First-principles data

| compound | symmetry | functional | E_f [eV per atom] |
|---|---|---|---|
| RbTaI₆ | C2/m | rev-vdW-DF2 | -1.0 |